scalar-relativistic r2SCAN run on isolated neutral C–Zn diatomic system, lowest state found, E(AB) − E(A) − E(B) (remark: not checked against measurements) finished: interaction energy at a separation of 1.5 Å = 0.614 eV, interaction energy at a separation of 1.6 Å = -0.457 eV, interaction energy at a separation of 1.8 Å = -1.359 eV
scalar-relativistic PBE0 run on isolated neutral Sr–Rh diatomic system, lowest state found, E(AB) − E(A) − E(B) (remark: not checked against measurements) finished: interaction energy at a separation of 0.3 Å = 10275.1 eV, interaction energy at a separation of 0.35 Å = 6959.2 eV, interaction energy at a separation of 0.4 Å = 4950.3 eV, interaction energy at a separation of 0.45 Å = 3480.7 eV, interaction energy at a separation of 0.5 Å = 2498.6 eV, interaction energy at a separation of 0.6 Å = 1399.5 eV
scalar-relativistic ωB97M-V run on isolated neutral Zn–In diatomic system, lowest state found, E(AB) − E(A) − E(B) (remark: not checked against measurements) finished: interaction energy at a separation of 0.7 Å = 680.7 eV, interaction energy at a separation of 0.8 Å = 419.7 eV, interaction energy at a separation of 0.9 Å = 266.4 eV, interaction energy at a separation of 1 Å = 169.7 eV, interaction energy at a separation of 1.1 Å = 106.6 eV, interaction energy at a separation of 1.2 Å = 67.64 eV
scalar-relativistic ωB97M-V run on an isolated pair of neutral He and W atoms, lowest electronic state found, relative to the separate atoms (remark: not checked against measurements) finished: interaction energy at a separation of 0.1 Å = 9149.7 eV, interaction energy at a separation of 0.125 Å = 6258.2 eV, interaction energy at a separation of 0.15 Å = 4476.4 eV, interaction energy at a separation of 0.2 Å = 2482.6 eV, interaction energy at a separation of 0.25 Å = 1504.4 eV, interaction energy at a separation of 0.3 Å = 981.1 eV
scalar-relativistic MP2 run on isolated neutral F–Pt diatomic system, lowest state found, E(AB) − E(A) − E(B) (remark: not checked against measurements; lacks spin-orbit coupling, which matters here) finished: interaction energy at a separation of 1.4 Å = 3.320 eV, interaction energy at a separation of 1.5 Å = -0.265 eV, interaction energy at a separation of 1.6 Å = -2.186 eV
scalar-relativistic Hartree-Fock run on isolated neutral Ag–Re diatomic system, lowest state found, E(AB) − E(A) − E(B) (remark: not checked against measurements) finished: interaction energy at a separation of 0.9 Å = 420.6 eV, interaction energy at a separation of 1 Å = 258.5 eV
scalar-relativistic r2SCAN run on isolated neutral Cl–V diatomic system, lowest state found, E(AB) − E(A) − E(B) (remark: not checked against measurements) finished: interaction energy at a separation of 0.2 Å = 7567.6 eV, interaction energy at a separation of 0.25 Å = 4853.5 eV, interaction energy at a separation of 0.3 Å = 3193.6 eV, interaction energy at a separation of 0.35 Å = 2177.4 eV, interaction energy at a separation of 0.4 Å = 1541.3 eV, interaction energy at a separation of 0.45 Å = 1118.2 eV
scalar-relativistic ωB97M-V run on an isolated pair of neutral Xe and Pb atoms, lowest electronic state found, relative to the separate atoms (remark: not checked against measurements; lacks spin-orbit coupling, which matters here) finished: interaction energy at a separation of 2 Å = 10.17 eV, interaction energy at a separation of 2.2 Å = 5.040 eV, interaction energy at a separation of 2.4 Å = 2.394 eV, interaction energy at a separation of 2.6 Å = 1.045 eV, interaction energy at a separation of 2.8 Å = 0.377 eV, interaction energy at a separation of 3 Å = 0.065 eV
scalar-relativistic ωB97M-V run on an isolated pair of neutral Na and Sb atoms, lowest electronic state found, relative to the separate atoms (remark: not checked against measurements) finished: interaction energy at a separation of 0.5 Å = 1081.9 eV, interaction energy at a separation of 0.6 Å = 621.9 eV, interaction energy at a separation of 0.7 Å = 384.9 eV, interaction energy at a separation of 0.8 Å = 247.5 eV, interaction energy at a separation of 0.9 Å = 155.9 eV, interaction energy at a separation of 1 Å = 98.13 eV
scalar-relativistic PBE0 run on isolated neutral Br–W diatomic system, lowest state found, E(AB) − E(A) − E(B) (remark: not checked against measurements; lacks spin-orbit coupling, which matters here) finished: interaction energy at a separation of 1.8 Å = 2.973 eV, interaction energy at a separation of 2 Å = -1.491 eV, interaction energy at a separation of 2.2 Å = -3.210 eV
scalar-relativistic CCSD(T) run on isolated neutral Xe–Os diatomic system, lowest state found, E(AB) − E(A) − E(B) (remark: not checked against measurements) finished: interaction energy at a separation of 1.1 Å = 216.6 eV
scalar-relativistic PBE0 run on isolated neutral Se–Sr diatomic system, lowest state found, E(AB) − E(A) − E(B) (remark: not checked against measurements) finished: interaction energy at a separation of 0.3 Å = 8254.4 eV, interaction energy at a separation of 0.35 Å = 5583.7 eV, interaction energy at a separation of 0.4 Å = 3868.1 eV, interaction energy at a separation of 0.45 Å = 2769.1 eV, interaction energy at a separation of 0.5 Å = 2055.7 eV, interaction energy at a separation of 0.6 Å = 1125.4 eV
scalar-relativistic r2SCAN run on isolated neutral Pd–Cd diatomic system, lowest state found, E(AB) − E(A) − E(B) (remark: not checked against measurements) finished: interaction energy at a separation of 0.8 Å = 603.0 eV, interaction energy at a separation of 0.9 Å = 374.4 eV, interaction energy at a separation of 1 Å = 241.0 eV, interaction energy at a separation of 1.1 Å = 157.3 eV, interaction energy at a separation of 1.2 Å = 103.0 eV, interaction energy at a separation of 1.3 Å = 67.25 eV
scalar-relativistic CCSD(T) run on isolated neutral Li–Nb diatomic system, lowest state found, E(AB) − E(A) − E(B) (remark: not checked against measurements) finished: interaction energy at a separation of 0.8 Å = 67.07 eV, interaction energy at a separation of 0.9 Å = 42.92 eV, interaction energy at a separation of 1 Å = 27.40 eV, interaction energy at a separation of 1.1 Å = 17.46 eV, interaction energy at a separation of 1.2 Å = 11.19 eV, interaction energy at a separation of 1.3 Å = 7.311 eV
scalar-relativistic CCSD(T) run on isolated neutral Na–Mo diatomic system, lowest state found, E(AB) − E(A) − E(B) (remark: not checked against measurements) finished: interaction energy at a separation of 1.2 Å = 38.70 eV, interaction energy at a separation of 1.3 Å = 26.21 eV, interaction energy at a separation of 1.4 Å = 17.83 eV, interaction energy at a separation of 1.5 Å = 12.32 eV, interaction energy at a separation of 1.6 Å = 8.545 eV
scalar-relativistic r2SCAN run on isolated neutral He–Al diatomic system, lowest state found, E(AB) − E(A) − E(B) (remark: not checked against measurements) finished: interaction energy at a separation of 0.05 Å = 5440.6 eV, interaction energy at a separation of 0.07 Å = 3502.2 eV, interaction energy at a separation of 0.1 Å = 2113.8 eV, interaction energy at a separation of 0.125 Å = 1496.7 eV, interaction energy at a separation of 0.15 Å = 1105.3 eV, interaction energy at a separation of 0.2 Å = 658.6 eV
scalar-relativistic r2SCAN run on an isolated pair of neutral Al and Br atoms, lowest electronic state found, relative to the separate atoms (remark: not checked against measurements) finished: interaction energy at a separation of 0.2 Å = 8659.7 eV, interaction energy at a separation of 0.25 Å = 5418.0 eV, interaction energy at a separation of 0.3 Å = 3533.0 eV, interaction energy at a separation of 0.35 Å = 2398.2 eV, interaction energy at a separation of 0.4 Å = 1696.3 eV, interaction energy at a separation of 0.45 Å = 1245.2 eV
scalar-relativistic PBE0 run on isolated neutral V–Sr diatomic system, lowest state found, E(AB) − E(A) − E(B) (remark: not checked against measurements) finished: interaction energy at a separation of 2 Å = 1.775 eV, interaction energy at a separation of 2.2 Å = 0.668 eV, interaction energy at a separation of 2.4 Å = 0.142 eV, interaction energy at a separation of 2.6 Å = -0.068 eV
scalar-relativistic MP2 run on an isolated pair of neutral Al and Ti atoms, lowest electronic state found, relative to the separate atoms (remark: not checked against measurements; less sure, as one determinant describes the pair poorly) finished: interaction energy at a separation of 0.8 Å = 164.5 eV, interaction energy at a separation of 1.1 Å = 45.94 eV
scalar-relativistic CCSD(T) run on isolated neutral He–Ta diatomic system, lowest state found, E(AB) − E(A) − E(B) (remark: not checked against measurements; lacks spin-orbit coupling, which matters here) finished: interaction energy at a separation of 0.6 Å = 139.7 eV, interaction energy at a separation of 0.7 Å = 83.34 eV, interaction energy at a separation of 0.8 Å = 51.90 eV, interaction energy at a separation of 0.9 Å = 33.15 eV, interaction energy at a separation of 1 Å = 21.21 eV, interaction energy at a separation of 1.1 Å = 13.51 eV
scalar-relativistic PBE0 run on an isolated pair of neutral Sb and Xe atoms, lowest electronic state found, relative to the separate atoms (remark: not checked against measurements) finished: interaction energy at a separation of 2.4 Å = 2.677 eV, interaction energy at a separation of 2.6 Å = 1.728 eV, interaction energy at a separation of 2.8 Å = 1.285 eV, interaction energy at a separation of 3 Å = 0.716 eV, interaction energy at a separation of 3.25 Å = 0.335 eV, interaction energy at a separation of 3.5 Å = 0.149 eV
scalar-relativistic Hartree-Fock run on isolated neutral Sr–Nb diatomic system, lowest state found, E(AB) − E(A) − E(B) (remark: not checked against measurements) finished: interaction energy at a separation of 1.3 Å = 62.67 eV, interaction energy at a separation of 1.4 Å = 43.01 eV, interaction energy at a separation of 1.5 Å = 29.61 eV, interaction energy at a separation of 1.6 Å = 20.47 eV, interaction energy at a separation of 1.8 Å = 10.10 eV, interaction energy at a separation of 2 Å = 5.164 eV
scalar-relativistic ωB97M-V run on isolated neutral Sr–Tc diatomic system, lowest state found, E(AB) − E(A) − E(B) (remark: not checked against measurements) finished: interaction energy at a separation of 1.3 Å = 48.89 eV, interaction energy at a separation of 1.4 Å = 30.66 eV, interaction energy at a separation of 1.5 Å = 18.95 eV, interaction energy at a separation of 1.6 Å = 11.48 eV, interaction energy at a separation of 1.8 Å = 4.074 eV, interaction energy at a separation of 2 Å = 1.356 eV
scalar-relativistic r2SCAN run on an isolated pair of neutral Mn and Sr atoms, lowest electronic state found, relative to the separate atoms (remark: not checked against measurements) finished: interaction energy at a separation of 0.25 Å = 9804.5 eV, interaction energy at a separation of 0.3 Å = 6500.9 eV, interaction energy at a separation of 0.35 Å = 4347.9 eV, interaction energy at a separation of 0.4 Å = 2987.7 eV, interaction energy at a separation of 0.45 Å = 2137.1 eV, interaction energy at a separation of 0.5 Å = 1571.6 eV
scalar-relativistic CCSD(T) run on isolated neutral Ti–Ni diatomic system, lowest state found, E(AB) − E(A) − E(B) (remark: not checked against measurements; less sure, as one determinant describes the pair poorly) finished: interaction energy at a separation of 1.8 Å = -0.978 eV
scalar-relativistic Hartree-Fock run on isolated neutral V–Hg diatomic system, lowest state found, E(AB) − E(A) − E(B) (remark: not checked against measurements) finished: interaction energy at a separation of 2.2 Å = 2.608 eV, interaction energy at a separation of 2.4 Å = 1.456 eV, interaction energy at a separation of 2.6 Å = 0.906 eV
scalar-relativistic CCSD(T) run on isolated neutral In–Ir diatomic system, lowest state found, E(AB) − E(A) − E(B) (remark: not checked against measurements; lacks spin-orbit coupling, which matters here) finished: interaction energy at a separation of 1.1 Å = 189.3 eV, interaction energy at a separation of 1.2 Å = 122.3 eV, interaction energy at a separation of 1.3 Å = 78.95 eV, interaction energy at a separation of 1.4 Å = 50.73 eV, interaction energy at a separation of 1.5 Å = 32.26 eV, interaction energy at a separation of 1.6 Å = 20.02 eV
scalar-relativistic LDA run on isolated neutral Mg–Mn diatomic system, lowest state found, E(AB) − E(A) − E(B) (remark: not checked against measurements) finished: interaction energy at a separation of 1.6 Å = 5.266 eV, interaction energy at a separation of 1.8 Å = 2.757 eV, interaction energy at a separation of 2 Å = 1.272 eV, interaction energy at a separation of 2.2 Å = 0.439 eV, interaction energy at a separation of 2.4 Å = 0.068 eV, interaction energy at a separation of 2.6 Å = -0.212 eV
scalar-relativistic LDA run on isolated neutral Fe–Sb diatomic system, lowest state found, E(AB) − E(A) − E(B) (remark: not checked against measurements) finished: interaction energy at a separation of 1.3 Å = 39.10 eV, interaction energy at a separation of 1.4 Å = 24.36 eV, interaction energy at a separation of 1.5 Å = 14.35 eV, interaction energy at a separation of 1.6 Å = 7.648 eV, interaction energy at a separation of 1.8 Å = 0.622 eV, interaction energy at a separation of 2 Å = -2.031 eV
scalar-relativistic LDA run on an isolated pair of neutral K and Sb atoms, lowest electronic state found, relative to the separate atoms (remark: not checked against measurements) finished: interaction energy at a separation of 2 Å = 3.210 eV, interaction energy at a separation of 2.2 Å = 1.301 eV, interaction energy at a separation of 2.4 Å = 0.077 eV, interaction energy at a separation of 2.6 Å = -0.692 eV, interaction energy at a separation of 2.8 Å = -1.248 eV
scalar-relativistic PBE0 run on isolated neutral K–Cr diatomic system, lowest state found, E(AB) − E(A) − E(B) (remark: not checked against measurements) finished: interaction energy at a separation of 1.8 Å = 3.860 eV, interaction energy at a separation of 2 Å = 1.977 eV, interaction energy at a separation of 2.2 Å = 0.932 eV, interaction energy at a separation of 2.4 Å = 0.289 eV, interaction energy at a separation of 2.6 Å = -0.117 eV, interaction energy at a separation of 2.8 Å = -0.364 eV
scalar-relativistic LDA run on isolated neutral Zr–Tl diatomic system, lowest state found, E(AB) − E(A) − E(B) (remark: not checked against measurements) finished: interaction energy at a separation of 0.8 Å = 717.9 eV, interaction energy at a separation of 0.9 Å = 438.3 eV, interaction energy at a separation of 1 Å = 275.0 eV